DFT results

## Sr2PtAgIn4 (Amm2)
DFT (r2SCAN) results
ρλ product along the least favorable axis: 22.9 ×10⁻¹⁶ Ω m²

## Mg3Pd2Hg3 (P-62m)
DFT (r2SCAN) results
absolute value of the nuclear quadrupole coupling constant of palladium: 17.6 MHz
highest nuclear quadrupole resonance frequency of palladium: 5.28 MHz

## La10S19 (P42/n)
DFT (r2SCAN) results
smallest sulfur–sulfur separation d_min: 2.13 angstrom
nearest-neighbour La–S distance: 2.90 angstrom

## LiNpNSe (R-3m)
DFT (r2SCAN) results
Li-site V_zz: 0.025 ×10²¹ V/m²
Li quadrupolar asymmetry parameter η_Q: 0.00
absolute value of the nuclear quadrupole coupling constant of lithium: 0.024 MHz
highest nuclear quadrupole resonance frequency of lithium: 0.012 MHz
N-site V_zz: -0.017 ×10²¹ V/m²
N quadrupolar asymmetry parameter η_Q: 0.00

## Ti3NbFe8 (R3m)
DFT (r2SCAN) results
density of states at the Fermi level: 0.66 per eV per atom

## IrPt2Au (R-3m)
DFT (r2SCAN) results
ε_2^inter(3 eV): 13
ε_2^inter(5 eV): 4.8

## Na4Ce3TbS8 (R-3m)
DFT (r2SCAN) results
n(Ce 5d) per atom summed over filled states: 1.7
n(Ce 4f) per atom summed over filled states: 1.2
VBM-referenced center of mass of the occupied Ce 4f partial DOS: -0.34 eV
n(Tb 5d) per atom summed over filled states: 1.7
n(S 3p) per atom summed over filled states: 4.8
VBM-referenced center of mass of the occupied S 3p partial DOS: -3.20 eV

## BaGaSbF (P4/nmm)
r2SCAN+rVV10 results
F-site V_zz: -1.57 ×10²¹ V/m²
F quadrupolar asymmetry parameter η_Q: 0.00